| Crystal | Symmetry | Case | Method | Remark | Result |
|---|---|---|---|---|---|
| BeO | P42/mnm | +4.5% [100] uniaxial strain | Tersoff (force field) | - | elastic strain energy 17.19 meV atom⁻¹; uniaxial stress (tension positive) 15.06 GPa |
| Ba4SrTe5 | R-3m | +3.6% [0001] uniaxial strain | PBEsol | - | elastic strain energy 5.336 meV atom⁻¹; uniaxial stress (tension positive) 1.216 GPa |
| SnSi3 | Cmcm | ε_biax = -2.25% in the (100) plane, all other strains zero | SevenNet-l3i5 (machine-learned potential) | - | elastic strain energy 11.71 meV atom⁻¹; mean biaxial stress (tension positive) -3.649 GPa |
| HfZrGe2O8 | I-4m2 | biaxially strained by -0.8% in the (100) plane | PET-MAD-S 1.6 (machine-learned potential) | - | elastic strain energy 2.347 meV atom⁻¹; mean biaxial stress (tension positive) -4.095 GPa |
| KLuSe2 | P-3m1 | +2% biaxial strain in the (10-10) plane | r2SCAN | - | elastic strain energy 5.909 meV atom⁻¹; mean biaxial stress (tension positive) 1.626 GPa |
| BC8 Si | - | biaxially strained by +0.5% in the (110) plane | PBEsol | - | elastic strain energy 0.531 meV atom⁻¹; mean biaxial stress (tension positive) 1.003 GPa |
| BeHg3S4 | I-42m | biaxially strained by +0.5% in the (001) plane | PET-OMAD-S (machine-learned potential) | - | elastic strain energy 0.218 meV atom⁻¹; mean biaxial stress (tension positive) 0.320 GPa |
| Ca2ThS4 | Cmmm | -1.5% [001] uniaxial strain | PET-MAD-S 1.6 (machine-learned potential) | - | elastic strain energy 1.915 meV atom⁻¹; uniaxial stress (tension positive) -1.547 GPa |
| Sc3Pd2Ni | P4/mmm | -3% [110] uniaxial strain | LDA | doubtful | elastic strain energy 5.742 meV atom⁻¹ |
| Ag2TeI4 | I4/m | biaxially strained by -1.6% in the (100) plane | MACE-MPA-0 (machine-learned potential) | - | elastic strain energy 1.361 meV atom⁻¹; mean biaxial stress (tension positive) -0.351 GPa |
| Sn4SSeTe2 | R3m | biaxially strained by +3.6% in the (11-20) plane | PET-OMat-S (machine-learned potential) | doubtful: the cells may differ in a second way, such as a distortion that only some of them made, so their differences needn't come from the stated change | elastic strain energy 11.24 meV atom⁻¹ |
| CsAcSe2 | P63/mmc | ε_biax = +1.6% in the (11-20) plane, all other strains zero | PBEsol | - | elastic strain energy 4.177 meV atom⁻¹; mean biaxial stress (tension positive) 1.084 GPa |